Calculations on the reaction Hacac → C5H7O2* + H* (by C-H scission, with further changes of bonds; Hacac = acetylacetone (enol)) on bare C54-TiSi2(001) (1.57 nm² cell) with rev-vdW-DF2//r²SCAN+rVV10 (remark: r2SCAN+rVV10 missed its lab check on barriers; the slab has a lower form) yield an activation barrier (from the adsorbed state) of 1.45 eV and a transition-state energy (relative to the separated reactants) of -0.84 eV.

With HSE, we obtain for Be2Ta3 in P4/mbm (r2SCAN-relaxed structure) a mean Fermi velocity of 5.36 ×10⁵ m/s.

With r²SCAN molecular dynamics, we obtain for one impact of a neutral 15 eV Ar atom on rearranged amorphous Si3N4 with NH2 and NH groups (incident along the normal, aimed at a point 0.1 Å from the middle of the widest gap between the top atoms, on a line that passes 1.87 Å from H 2.1 Å below the top and 0.54 Å from N 3.1 Å below the top, slab at 0 K, at the moment of the greatest force on the projectile) (remark: the total energy wasn't well conserved; one trajectory, not a mean; a learned potential made the glass) a kinetic energy of the projectile of 6.56 eV.

Calculations on an O atom (bonded to 1 In, 1 Ga and 1 Zn; 2.79 Å from the defect) at an O vacancy holding one H (charge -1; as H on metal; the missing O was bonded to 2 In and 1 Ga; nearest metals Ga at 1.5 Å, In at 1.7 Å, In at 2.3 Å, Ga at 3.8 Å and In at 3.9 Å) in non-crystalline In–Ga–Zn oxide with [In]:[Ga]:[Zn] = 2:1:1 with r²SCAN (remark: such values missed their lab check; a learned potential made the glass; metals trap two of the electrons, and in HSE06 such forms are almost never as stable as charge +1) yield a quadrupole coupling C_Q of ¹⁷O of 4.86 MHz and a field-gradient asymmetry η of 0.50.

Calculations on Ir2CaGe2 in I4/mmm (r2SCAN-relaxed structure) with PBEsol + Boltzmann transport with a constant mean free path (remark: the same calculation in r2SCAN missed its lab check) yield an ordinary weak-field Hall coefficient at 295 K (negative if electron-like) (field along a) of 2.22 ×10⁻¹⁰ m³/C, an ordinary weak-field Hall coefficient at 295 K (negative if electron-like) (field along c) of -3.05 ×10⁻¹⁰ m³/C and an ordinary weak-field Hall coefficient at 295 K (negative if electron-like) (averaged over directions) of 0.461 ×10⁻¹⁰ m³/C.

With transition-state theory on HSE06-D3(BJ)//r²SCAN+rVV10 (no better than guessing on published processes), we obtain for the initial uptake of HfCl4 after the inhibitor acetic acid (100 Pa; a full layer wherever it stays) on H-terminated Si(100)-(2×1) (one H per dimer atom) vs. a-SiO2 (4.1 OH/nm²) (precursor partial pressure 10 Pa) (remark: r2SCAN+rVV10 missed its lab check on sticking probabilities; first steps on ideal surfaces, not a film's selectivity; one patch of a glass that a learned potential made; the limits are for a further step that takes 1 s or no time; the slab has a lower form; this approach missed its lab check on selectivity; uptake on SiO2 may be too low) a lower limit of log10 of the uptake rate on H-terminated Si over that on SiO2 (150 °C) of -16.5, a lower limit of log10 of the uptake rate on H-terminated Si over that on SiO2 (250 °C) of -10.3, a upper limit of log10 of the uptake rate on H-terminated Si over that on SiO2 (150 °C) of -7.1 and a upper limit of log10 of the uptake rate on H-terminated Si over that on SiO2 (250 °C) of -5.7.

With transition-state theory on HSE06-D3(BJ)//r²SCAN+rVV10, we obtain for the reaction Hf(NMe2)4 → HfC8H24N4(H)* (in which the surface's O-H bond parts, with what it took from the surface in brackets; Hf(NMe2)4 = tetrakis(dimethylamido)hafnium) at a full inhibitor layer of butylphosphonic acid (bound by BuPO3H2 + OH* → PC4H10O3* + H2O; 3.3 per nm²), less one molecule per cell, on amorphous HfO2 with 6.7 OH per nm² (1.19 nm² cell, gas at 10 Pa) (remark: not checked against measurements; from a constrained structure, not a true saddle; one patch of a glass that a learned potential made; with estimated vibrations) a log10 of the rate constant of the reaction from the adsorbed state in s⁻¹ (250 °C) of 7.9.

With harmonic transition-state theory on RPBE//rev-vdW-DF2, we obtain for the surface reaction CHCHCHO(ads) + O(ads) → CCHCHO(ads) + OH(ads) on Cu(111) a log10 of the forward rate constant in s⁻¹ (200 °C, per site at unit coverages) of 3.8, a log10 of the forward rate constant in s⁻¹ (300 °C, per site at unit coverages) of 5.5, a log10 of the forward rate constant in s⁻¹ (400 °C, per site at unit coverages) of 6.7 and a log10 of the backward rate constant in s⁻¹ (300 °C, per site at unit coverages) of 3.5.

With ωB97M-V//ωB97X-D3(BJ), we obtain for the gas-phase dissociative ionization e⁻ + W(C2Me2)(CO)4 → W(C2Me2)(CO)3 + CO⁺ + 2 e⁻ (C2Me2: 2-butyne) (remark: not checked against measurements) a thermochemical threshold energy at 0 K of 16.03 eV.

Calculations on the reaction O-SiH2(NHtBu)* + H2O → O-SiH2(OH)* + tBuNH2 (co-reactant's ligand exchange; following O-H* + SiH2(NHtBu)2 → O-SiH2(NHtBu)* + tBuNH2; the grafted Si is bonded to one O of the surface) on SiO2(101) surface (α-cristobalite) bearing 4.9 OH/nm² as single silanols (1.63 nm² surface cell) with ωB97M-V//r²SCAN+rVV10 with a CCSD(T) cluster correction (remark: r2SCAN+rVV10 missed its lab check on barriers; the saddle covers only part of the step) yield an activation barrier (from the adsorbed state) of 0.66 eV, a transition-state energy (relative to the separated reactants) of -0.02 eV, a reverse barrier (from the adsorbed products) of 1.09 eV and an overall barrier (largest rise from any state to a later one, desorption included) of 0.79 eV.

With r²SCAN, we obtain for the F-43m InAs host with silicon incorporated at 3.7% of the arsenic lattice positions (6.6×10²⁰ cm⁻³) (neutral dopants in a periodic supercell, lattice constants fixed at the undoped r2SCAN+rVV10 values, without SOC) (remark: the same calculation in HSE06 missed its lab check) a rise of the absorption edge (undoped host with as many holes in rigid bands) of 0.431 eV, an optical effective mass (undoped host with as many holes in rigid bands) of 0.478 m_e and a unscreened plasma energy (undoped host with as many holes in rigid bands) of 1.38 eV.

Calculations on the reaction [C5H7O2]* + Ru(C6H6)(chd) → [C5H7O2]Ru(C6H6)* + chd (Ru(C6H6)(chd) = (benzene)(1,3-cyclohexadiene)ruthenium) at a full inhibitor layer of acetylacetone (enol) (bound by Hacac → C5H7O2* + ½ H2; 3.4 per nm²), less one molecule per cell, on bare TiN(100) slab (1.78 nm² supercell) with rev-vdW-DF2//r²SCAN+rVV10 (remark: not checked against measurements; a higher saddle may lie on the way; from a constrained structure, not a true saddle; its electronic state is in doubt) yield an activation barrier (from the adsorbed state) of 3.22 eV.

With ωB97M-V//ωB97X-D3(BJ), we obtain for gaseous LaH(OMe)2 (name: hydridodimethoxolanthanum) a H 1s share of the orbital emptied by vertical ionization of 65 %, a La 5d share of the orbital emptied by vertical ionization of 12 %, a La 6s share of the orbital emptied by vertical ionization of 10 %, a O 2p share of the orbital emptied by vertical ionization of 7 % and a root-mean-square radius of the orbital emptied by vertical ionization of 1.6 Å.

Calculations on the gas-phase reaction SiH(NMe2)3 + H2O → Si(NMe2)3(OH) + H2 with transition-state theory on ωB97M(2)//PBE0-D3(BJ) (remark: not checked against measurements; the barrier from the reactants' complex may be much higher) yield a log10 of the rate per molecule in s⁻¹ under 100 Pa of the co-reactant (200 °C) of -14.8, a log10 of the rate per molecule in s⁻¹ under 100 Pa of the co-reactant (300 °C) of -11.9 and a log10 of the rate per molecule in s⁻¹ under 100 Pa of the co-reactant (400 °C) of -9.8.

Calculations on an O atom (neighbours Zn at 1.84 Å (which has 3 O), Zn at 1.92 Å (4 O), Zn at 2.01 Å (4 O), Zn at 2.12 Å (5 O); 2.83 Å from the defect) at an O vacancy (charge +2; the missing O was bonded to 2 In and 1 Zn; nearest metals In at 2.3 Å, Zn at 2.3 Å, In at 2.7 Å, Zn at 2.8 Å and Zn at 2.9 Å) in indium zinc oxide (amorphous, 1 In per 3 Zn) (convolved with a 1 eV broadening function, energies calibrated on the observed peak of ZnO) with r²SCAN with a full core hole (remark: not checked against measurements; a learned potential made the glass) yield a peak cross-section of the O K-edge absorption (1st of 4 peaks) of 1.00 Mb, a peak cross-section of the O K-edge absorption (2nd of 4 peaks) of 0.90 Mb, a peak cross-section of the O K-edge absorption (3rd of 4 peaks) of 0.79 Mb and a peak cross-section of the O K-edge absorption (4th of 4 peaks) of 0.52 Mb.

Calculations on scandium-doped Hf0.5Zr0.5O2, antipolar orthorhombic phase (Pbca), 6.25% of cation sites doped, 1.56% of oxygen sites vacant as compensation (in-plane cell vectors of the polar phase's (001) plane scaled by +1% biaxial strain, own orientation of lowest energy, one special quasi-random Hf15Zr15Sc2O63 cell) with r²SCAN+rVV10 yield an effective coordination number of O of 3.4 and a mean bond length of O of 2.142 Å.

With GGA-PBEsol, we obtain for antipolar orthorhombic (Pbca) ZrO2 with Be on 9.38% of the cation sites and compensating vacancies on 4.69% of the O sites (stress-free, one quasi-random Zr29Be3O61 cell) (remark: not checked against measurements) a computed band gap (counting any defect levels) of 3.65 eV.

Calculations on the gas-phase dissociation GeMe3(SiCl3) → GeMe2(SiCl3) + CH3 with r²SCAN-D4//ωB97X-D3(BJ) (remark: not checked against measurements) yield a bond dissociation energy at 0 K of 3.06 eV.

Calculations on the reaction Ti(CH3CH(CH2)CH3)Cl3* + H* → TiCl3* + CH3CH(CH3)CH3* on Al-terminated γ-TiAl(110) with harmonic transition-state theory on rev-vdW-DF2 (remark: this method missed its lab check on barriers; a much lower path may exist) yield a log10 of the forward rate constant in s⁻¹ (200 °C, per site at unit coverages) of -0.1, a log10 of the forward rate constant in s⁻¹ (300 °C, per site at unit coverages) of 2.3, a log10 of the forward rate constant in s⁻¹ (400 °C, per site at unit coverages) of 4.1 and a log10 of the backward rate constant in s⁻¹ (300 °C, per site at unit coverages) of 1.7.

Calculations on an O atom (bonded to 1 Ga and 2 Zn; 3.48 Å from the defect) at an O vacancy (charge +2; the missing O was bonded to 1 Ga and 2 Zn; nearest metals Zn at 2.0 Å, Ga at 2.0 Å, Zn at 2.5 Å, Zn at 3.2 Å and Ga at 3.2 Å) in gallium zinc oxide (amorphous, 1 Ga per 5 Zn) with r²SCAN (remark: not checked against measurements; a learned potential made the glass; without the cell's charged background, about 0.2 eV higher per unit of positive charge; with the core hole its sign may differ) yield an initial-state O 1s binding-energy shift (relative to its element's mean in the defect-free film) of 0.41 eV and an initial-state O 1s binding-energy shift (relative to the same atom without the defect) of 0.56 eV.

Calculations on the reaction Si-CH3 + H2S → Si-SH + CH4 of one molecule with one Si-CH3 bond in hydrogenated a-SiCN containing 39 atom % H (Si36N22C28H54 supercell) (one representative bond, d(Si–C) = 1.87 Å, attacked Si bound to 1 H + 3 C, leaving C to 3 H + 1 Si, angles to the bond at C = 105°, 113°, 114°) with r²SCAN+rVV10 (remark: this method missed its lab check on reaction energies; the glass is a bond-switching model) yield a free energy of reaction (each gas at 1 bar, with the by-product removed to the gas, 25 °C) of -0.73 eV, a free energy of reaction (each gas at 1 bar, with the by-product removed to the gas, 400 °C) of -0.67 eV and a free energy of reaction (each gas at 1 bar, with the by-product removed to the gas, 900 °C) of -0.58 eV.

Calculations on the gas-phase reaction [Zn(vinyl)2]2 → 2 Zn(vinyl)2 with ωB97M(2)//PBE0-D3(BJ) (remark: not checked against measurements; the dimer is a loose pair) yield a dissociation enthalpy at 298 K of 45.5 kJ/mol.

With r²SCAN+rVV10, we obtain for Co_3 on bare Si(100)-p(2×2) with tilted (buckled) dimers (without surface reaction) (remark: this method missed its lab check; an atom lies within the surface; rests on an intact structure that is metastable against reacting with the surface; the flat form isn't level) an energy of the heaped or upright form less the flat-lying form of -0.23 eV.

With HSE06 on r²SCAN geometries, we obtain for an O atom (bonded to 3 Ga; 2.99 Å from the defect) at an O vacancy holding two H (charge +2; as one H on metal and a hydroxyl; the missing O was bonded to 1 In, 1 Ga and 1 Zn; nearest metals Ga at 1.8 Å, In at 2.4 Å, Zn at 2.5 Å, Zn at 3.0 Å and Ga at 3.6 Å) in amorphous InGaZnO4 (remark: such values missed their lab check; a learned potential made the glass) a quadrupole coupling C_Q of ¹⁷O of 6.31 MHz.

With ωB97X-D3(BJ), we obtain for gaseous Cr(acac)3⁻ (quintet, anion of: tris(acetylacetonato)chromium) (remark: a ground state's spin is unsure) a shortest Cr-O distance (center to ligand) of 2.042 Å, a longest Cr-O distance (center to ligand) of 2.383 Å, a smallest O-Cr-O angle of 81 degrees and a largest O-Cr-O angle of 179 degrees.

With harmonic transition-state theory on RPBE//rev-vdW-DF2, we obtain for the surface reaction CCHCH2CO_ads → CCHCHCO_ads + H_ads on single-crystal Ru(0001) a log10 of the forward rate constant in s⁻¹ (200 °C) of 9.8, a log10 of the forward rate constant in s⁻¹ (300 °C) of 10.3, a log10 of the forward rate constant in s⁻¹ (400 °C) of 10.7 and a log10 of the backward rate constant in s⁻¹ (300 °C, per site at unit coverages) of 6.7.

Calculations on a substitutional Zn impurity at the Ge site (ZnGe) in alpha-quartz germania in P3_121 with r²SCAN (remark: the spin is unsure) yield a unpaired electrons (charge 0) of 2, a unpaired electrons (charge -1) of 1 and a unpaired electrons (charge -2) of 0.0.

Calculations on a Si dangling bond (backed by one Ge, one O and one Si) with As in place of the Si near the interface of HfO2/SiO2 on Si0.75Ge0.25(001) strained to Si (0.6 Å into Si0.75Ge0.25 from interface 1 (top (001) face of Si0.75Ge0.25, in contact with SiO2)) with HISS (remark: one site in one model; shallow levels aren't counted) yield a stable charge across the gap of Si0.75Ge0.25 of 0.00 e.

Calculations on substitutional Ta on the Al site at the 180° domain wall lying in the (21-30) plane of wurtzite AlN (IDB* model, kink interval 2½ cells, step mechanism: kink motion, charge: +2, wall area per defect: 82 Å²) with LDA on r²SCAN+rVV10 geometries (remark: not checked against measurements; uncorrected for its images' field, which can attract the wall) yield a barrier for the wall to step through the defect (easier direction) of 0.633 eV, a barrier for the wall to step through the defect (harder direction) of 0.635 eV, a highest overall climb for the wall to pass the defect (easier direction) of 1.082 eV and a highest overall climb for the wall to pass the defect (harder direction) of 1.115 eV.

Calculations on an unsupported ultrathin film of rutile-phase TiO2 (P42/mnm) consisting of 8 cation planes parallel to (110) (before adsorption) with r²SCAN+rVV10 (remark: not checked against measurements) yield a surface stress along the cell's 2.95 Å edge (positive if tensile) of 1.67 N/m, a surface stress perpendicular to the cell's 2.95 Å edge (positive if tensile) of 2.53 N/m and a magnitude of the shear surface stress along the cell's 2.95 Å edge of 0.01 N/m.

With r²SCAN + harmonic transition-state theory, we obtain for regular O site near the interface between amorphous In3GaZn2O8 and amorphous HfO2 on top of it (1.7 Å into the amorphous In3GaZn2O8 from interface 1, total charge +1, reaction: O-H → H on another O, sought towards the channel's middle) (remark: one path at one site in one model; the products have a lower arrangement; only H's modes are counted; no tunnelling; not checked against measurements) a kinetic isotope effect on the reverse rate, hydrogen over deuterium (at 125 °C) of 3.8 and a kinetic isotope effect on the reverse rate, hydrogen over deuterium (at 400 °C) of 2.4.

With harmonic transition-state theory on RPBE//rev-vdW-DF2, we obtain for the reaction Rh(acac)(cod)* → Rh(cyclo[CH2CH2CHCHCH2CHCHCH])(acac)* + H* on Rh(111) (acac: acetylacetonate, cod: 1,5-cyclooctadiene) (remark: the reactant is unbound in this method, so this means little) a log10 of the forward rate constant in s⁻¹ (200 °C) of 3.1, a log10 of the forward rate constant in s⁻¹ (300 °C) of 4.8 and a log10 of the forward rate constant in s⁻¹ (400 °C) of 6.0.